Simulation summary

## NbMo3S2Se6 (space group No. 187)
r2SCAN results
average DOS within approximately ±0.4 eV of the Fermi level: 0.190 states/eV per atom